formula, system, functional, ΔS_rxn at 298 K and 1 bar [J/(mol K)], zero-point vibrational energy contribution to the heat of reaction [kJ/mol]
gas-phase reaction MoCl5 + SiF(OSiH3)3 → MoCl4F + SiCl(OSiH3)3, second reactant: a molecular model of a fluoride; surface modeled: silica, ωB97X-D3(BJ), 17.8, -1.5